DFT results

According to r2SCAN+rVV10 with PBEsol's Born charges and ε∞, perovskite-phase SrTiO3 with 1 nitrogen and 1 fluorine co-substituted for oxygen in every 8 formula units (0 K clamped monodomain response, lowest-energy atomic arrangement found, zero-stress geometry in P1, axes a_pc ≤ b_pc ≤ c_pc) (remark: this method missed its lab check; a very soft mode makes the permittivity uncertain along one axis; functionals disagree on how polar it is; the cell is polar, so this may be a frozen ferroelectric's response; its symmetry isn't settled; omits the quantum motion that keeps real SrTiO3 non-polar) has a lower bound on the mean static permittivity of 190, a lower bound on the static permittivity along a of 240, a lower bound on the static permittivity along b of 240 and a static permittivity parallel to the c axis of 96.3.
According to r2SCAN+rVV10, W(110)-supported Sn6 cluster (lowest-energy 3D or upright configuration) has a r_min(Sn-Sn) within the cluster of 2.93 Å, a minimum distance to surface W atoms of 2.67 Å, a Q_Bader of the cluster of -0.14 e, a Σm_Hirshfeld over the cluster atoms (spin only) of 0.0 μ_B and an adhesion energy from a single-point free-cluster reference at the supported geometry (positive if bound) of 14.85 eV.
According to r²SCAN, an O atom (bonded to 1 In, 2 Ga and 1 Zn at 1.89 to 2.36 Å) in amorphous 1:3:2 indium-gallium-zinc oxide (quenched, defect-free, sample ID 2) (remark: such values missed their lab check; a learned potential made the glass) has a C_Q(¹⁷O) of 3.79 MHz and an asymmetry parameter of the nuclear quadrupole interaction of 0.87.
According to rev-vdW-DF2, the reaction CH2NH2* → CH2* + NH2* on Ir(111) (remark: this method missed its lab check) has an E_a from the adsorbed reactant of 1.85 eV.
At the r2SCAN+rVV10 level, single Ca atom on unsupported 1H-phase MoS2 monolayer with a pore left by removing one Mo and its full shell of six S (remark: not checked against measurements; the empty opening is metastable; leaving the opening costs more) shows a barrier to cross the sheet from its landing position of 0.81 eV.
At the GGA-PBEsol level, the perovskite compound SrZrO3 (P21/m film in (001) orientation, strained -2% along both in-plane directions) (remark: not checked against measurements) shows a wavenumber of the lowest-lying optic mode at the Brillouin-zone centre (20-atom cell, no LO–TO splitting) of 86 1/cm and a highest Γ-point optical phonon frequency (20-atom cell, without LO-TO splitting) of 801 1/cm.
At the transition-state theory on r2SCAN+rVV10 level, the reaction C5H13O3Si* + H2O → C5H14O3Si + OH* at a full inhibitor layer of trimethoxy(propyl)silane (bound by Si(nPr)(OMe)3 + H* → SiC5H13O2* + CH4O; 2.5 per nm²) on amorphous HfO2 with 6.7 OH/nm² (1.19 nm² supercell, gas pressure 10 Pa) (remark: this method missed its lab check on layers' densities and losses; one patch of a glass that a learned potential made) shows an Arrhenius activation energy at 250 °C, relative to the adsorbed state of 0.78 eV, a log10(ν / s⁻¹) of the reaction out of the adsorbed state at 250 °C of 11.9, a log k (base 10, k in s⁻¹) for the surface reaction from the adsorbed state at 250 °C of 4.3, a base-10 logarithm of the reverse rate coefficient in s⁻¹ at 250 °C of 10.3, an Arrhenius desorption energy E_des of the gaseous product, T = 250 °C of 0.91 eV and a log10 of the frequency factor for desorption of the gaseous product in s⁻¹ at 250 °C of 21.2.
According to RPBE//rev-vdW-DF2, CH3OH/Al3Ti(110) (Al-terminated) (remark: the same calculation in rev-vdW-DF2 missed its lab check) has an adsorption energy ΔE_ads (exothermic negative) of -0.25 eV and a formation energy relative to CH4(g), H2O(g) and H2(g) of 1.04 eV.
According to r2SCAN+rVV10, an adatom of H on free-standing monolayer SnS (puckered) (remark: not checked against measurements) has a binding energy of the free neutral atom to the sheet (positive if bound) of 1.04 eV.
According to harmonic transition-state theory on RPBE//rev-vdW-DF2, the reaction Ru(C6H6)(chd)* → Ru(C6H6)* + chd* on Ru(0001) precovered with 7.5 NH per nm² (1.59 nm² cell, chd: 1,3-cyclohexadiene) (remark: DFT didn't follow the whole path; may be too fast, as any rise to the separated fragments isn't counted; the reactant is unbound in this method, so this means little) has a log10 k_f(200 °C) in s⁻¹ of -15.9, a log10 k_f(300 °C) in s⁻¹ of -10.8 and a log10 k_f(400 °C) in s⁻¹ of -7.2.
At the r²SCAN level, N on O's site next to Si on In's site in bixbyite In2O3 (Ia-3) (charge +3, C1 symmetry, local vibrational mode: the 3rd highest of 6) shows a fractional contribution of the defect's silicon atom to the kinetic energy of the mode of 0.45, a squared amplitude of the normalised mass-weighted eigenvector on one O atom at a distance of 1.73 Å from the defect Si of 0.33, a squared amplitude of the normalised mass-weighted eigenvector on one O atom at a distance of 1.74 Å from the defect Si of 0.15 and an angle between ⟨110⟩ and the displacement of the defect Si atom of 4 °.
At the r2SCAN+rVV10 level, hydroxylated MgO(111) with 13.1 bridging OH/nm², plus 2.2 adsorbed HF/nm² (0.92 nm² surface cell) (remark: a rebuilt layer, which a real surface needn't reach) shows a broken back-bond count per simulation cell of 6.
According to RPBE//r2SCAN+rVV10, the reaction SiH3* + H* → SiH2* + H2(g) (elimination from an adsorbed fragment; the group's H leaves with the other site's H) at the two atoms of one dimer (Ge-SiH3 and Ge-H) on otherwise H-terminated Si(001)-(2×1) (2.36 nm² surface cell) (remark: not checked against measurements; a spin crossing wasn't calculated) has an activation energy of 2.25 eV and an overall activation energy, largest rise from any state to a later one, with desorption included of 2.25 eV.
At the LDA + Kubo-Greenwood on PBEsol geometries level, random substitution of titanium by aluminum in TiN (Fm-3m) (2.9 defects per 100 lattice sites, i.e. 6% of the Ti sublattice, static lattice, directionally averaged) (remark: not checked against measurements) shows a ρ_0 of 13.1 uOhm cm and a ρ_res/c (c = defect concentration) of 4.5 μΩ cm per % of sites.
According to r²SCAN, H in an interstitial position at the (211) twin GB of C11b WSi2 (solute in its most stable interstitial site, area per solute 0.85 nm²) (remark: not checked against measurements) has a segregation energy referenced to an interstitial site in bulk WSi2 (negative values favor segregation) of -0.81 eV.
At the LAK on r2SCAN geometries level, an O atom (bonded to 3 Ga at 1.84 to 2.07 Å) in amorphous Ga-Zn oxide (Ga:Zn = 5:1) (defect-free, quenched sample 2) (remark: such values missed their lab check; a learned potential made the glass) shows a C_Q(¹⁷O) of 5.14 MHz.
According to LAK on r2SCAN geometries, an H atom (of a hydroxyl; nearest O at 0.972 and 1.80 Å; its O has Zn at 2.11 Å (which has 5 O), In at 2.19 Å (6 O), In at 2.40 Å (6 O)) at interstitial H (charge -1; as a hydroxyl; nearest metals Zn at 2.2 Å, Zn at 2.4 Å, In at 2.6 Å, In at 2.6 Å and In at 2.7 Å) in amorphous In-Zn mixed oxide with a molar In-to-Zn ratio of 1:1 (remark: such values missed their lab check, which had only other elements; a learned potential made the glass; metals trap two of the electrons, and in HSE06 such forms are almost never as stable as charge +1; includes a lasting rearrangement of the glass) has a ²H QCC (C_Q) of 0.266 MHz and an asymmetry parameter of the nuclear quadrupole interaction of 0.03.
At the DD-PBE0 level, interstitial H in amorphous In-Ga-Zn oxide (In:Ga:Zn = 10:1:1) (mean over samples, Fermi level at the conduction band minimum, against ½H2) (remark: a learned potential made the glass; the activation energy is too high, to judge by measurements) shows an E_f + E_m (lowest formation energy, long-range migration barrier), q = +1 of 0.12 eV.
According to ωB97X-D3(BJ), gaseous Ru(C2H4)(CO)2⁻ (doublet, anion of: dicarbonyl(ethylene)ruthenium) has a Hirshfeld charge on Ru of 0.18 e, a Hirshfeld charge on the C2H4 ligand of -0.53 e, a Hirshfeld charge q(CO) of each carbonyl ligand of -0.32 e, a Hirshfeld N_α − N_β for the Ru atom of 1.00, a Hirshfeld spin population on the ethylene ligand of 0.02 and a Hirshfeld spin per CO of -0.01.
According to HSE06-D3(BJ)//r2SCAN+rVV10 with a ωB97M-V cluster correction, the etch step (*Ge)(*GeH)2GeF + HF(g) + H2O(g) → (*Ge)(*GeH)GeF2 + *GeH2 + H2O(g) (HF breaking the Ge-Ge chain bond, with H2O as the proton's relay) on Ge(110), with one H on each top Ge atom (1.36 nm² cell) (remark: not checked against measurements) has an energy change on co-adsorbing the two unreacted molecules (negative means bound) of -0.88 eV, a reaction energy ΔE_r (free reactants → free products) of 0.48 eV, a relative energy of the adsorbed product state (separated reactants = 0) of 0.20 eV and an energy required to desorb the volatile reaction product of 0.28 eV.
According to r2SCAN+rVV10, WF6 on the (101) surface of α-cristobalite SiO2 carrying 4.9 Si–CH3 groups per nm² (0.61 intact molecules per nm²) (remark: not checked against measurements; at best metastable, as a reacted form is lower in r2SCAN+rVV10) has an adsorbate binding energy E_b (more negative = stronger binding) of -0.27 eV.
At the HSE level, molecular N2 trapped interstitially in an amorphous In/Ga/Zn oxide, In:Ga:Zn = 4:1:1 (Fermi level at the bottom of the conduction band, with N2 gas as the reference state) (remark: a learned potential made the glass; not checked against measurements; without dispersion) shows a standard deviation of the formation energy across sites adjacent to voids in charge state 0 of 0.34 eV.
According to r2SCAN with HSE06 band edges, hydrogen at the carbon position (H_C) in B4C (Cm) (2a site, 4-fold coordinated by B, average neighbour distance 1.56 Å, with elemental reservoirs) (remark: not checked against measurements) has an E_form (E_F at midgap) of 1.85 eV and a lowest-formation-energy charge state at midgap of -1 e.
According to harmonic transition-state theory on r2SCAN+rVV10//rev-vdW-DF2, the reaction (CH3)3CNH2* → (CH3)3CNH* + H* on Si-terminated TaSi2(10-12) (remark: the same calculation in rev-vdW-DF2 missed its lab check on barriers) has a log10 k_f(200 °C) in s⁻¹ of 4.6, a log10 k_f(300 °C) in s⁻¹ of 6.1, a log10 k_f(400 °C) in s⁻¹ of 7.1, a log10 of the backward rate constant in site⁻¹ s⁻¹ at 300 °C and unit coverages of -1.5 and a log10 of the reactive sticking probability at 300 °C of -0.9.